First-principles data

Gd-Ni-Zn compound Gd2NiZn3 (Pmm2), uniaxial ε_[010] = +1.5%, ε_⊥ = 0 | PBEsol | ⟨d_NN⟩ 2.644 angstrom | d_min(Ni–first shell) 2.504 angstrom | maximum distance from Ni to its first-shell neighbors 2.522 angstrom
ordered Mg0.4Zn0.6S (Imm2), uniaxial ε_[010] = +1%, ε_⊥ = 0 | HSE06 | ⟨d_NN⟩ 2.376 angstrom | d_min(S–first shell) 2.361 angstrom | maximum distance from S to its first-shell neighbors 2.456 angstrom
BaPdGa6 (P4/mmm), +2% biaxial strain in the (001) plane, other dimensions held | r²SCAN | ⟨d_NN⟩ 2.735 angstrom | d_min(Ga–first shell) 2.605 angstrom | maximum distance from Ga to its first-shell neighbors 2.684 angstrom
C2H10N2O5 (P21212), +2.4% biaxial strain in the (100) plane, other dimensions held | HSE06+D3 | ⟨d_NN⟩ 1.096 angstrom | d_min(H–first shell) 0.983 angstrom | maximum distance from H to its first-shell neighbors 1.037 angstrom
GaAl5SbAs5 (Pmm2), +3% shear strain between [100] and [010] | HSE06 | ⟨d_NN⟩ 2.482 angstrom | d_min(Al–first shell) 2.468 angstrom | maximum distance from Al to its first-shell neighbors 2.611 angstrom
CrVO4-type gallium phosphate, constrained to the AlPO4 lattice | r²SCAN | ⟨d_NN⟩ 1.582 angstrom | average nearest-neighbor distance at the 6-coordinate Ga site 1.955 angstrom
tin selenide (Pm-3m), constrained to the PbSe lattice | r²SCAN | ⟨d_NN⟩ 3.263 angstrom | average nearest-neighbor distance at the 8-coordinate Sn site 3.263 angstrom
C10H8N2 (P21/c), +3% uniaxial strain along [001], other dimensions held | HSE06+D3 | ⟨d_NN⟩ 1.163 angstrom | d_min(N–first shell) 1.169 angstrom | maximum distance from N to its first-shell neighbors 1.169 angstrom
selenium dioxide (P4_2/mbc), shear strain of +4.5% between the [110] and [001] directions | r2SCAN+D3(BJ) | ⟨d_NN⟩ 1.695 angstrom | d_min(Se–first shell) 1.639 angstrom | maximum distance from Se to its first-shell neighbors 1.811 angstrom
iron diboride (P6/mmm), constrained to the AlB2 lattice | PBEsol | ⟨d_NN⟩ 1.948 angstrom | average nearest-neighbor distance at the 12-coordinate Fe site 2.378 angstrom
Co-Pd-Pt compound Co3PdPt2 (Amm2), constrained to the Co3PdNi2 lattice | PBEsol | ⟨d_NN⟩ 2.460 angstrom | average nearest-neighbor distance at the 12-coordinate Pt site 2.516 angstrom
Pd-Cu-Sn compound PdCuSn4 (P4/mmm), constrained to the PdAgSn4 lattice | r²SCAN | ⟨d_NN⟩ 2.859 angstrom | average nearest-neighbor distance at the 8-coordinate Cu site 2.857 angstrom